Simulation summary

Task: estimate the rev-vdW-DF2 result for Zn3 cluster on freestanding monolayer MoS2 with one in 16 top S atoms missing (best structure from the search, no reaction with the substrate) (remark: the same calculation in r2SCAN+rVV10 missed its lab check).
Answer: energy per metal atom referenced to the bulk phase of the metal 0.47 eV and cluster binding energy per atom with respect to atoms in vacuum (> 0 if bound) 0.63 eV

Q: What does r²SCAN+rVV10 give for an adsorbed Pd6 cluster on otherwise adsorbate-free wurtzite ZnO(10-10) (best structure from the search, no reaction with the substrate) (remark: this method missed its lab check; this method wrongly makes the bulk metal magnetic)?
A: The energy per metal atom referenced to the bulk phase of the metal is 1.28 eV.

Q: What does rev-vdW-DF2 give for a 6-atom Ti cluster on α-cristobalite SiO2(101) with 2.4 OSiMe3 and 2.4 OH per nm² (lowest form found, unreacted with the surface) (remark: the same calculation in r2SCAN+rVV10 missed its lab check; may include a change of the surface itself; an atom lies within the surface; a much lower form may have been missed; rests on an intact structure that is metastable against reacting with the surface; the flat form may be barely stable, or a saddle; the heaped form may be barely stable, or a saddle; the flat form isn't level)?
A: The energy per metal atom referenced to the bulk phase of the metal is 2.23 eV and the cluster binding energy per atom with respect to atoms in vacuum (> 0 if bound) is 3.16 eV.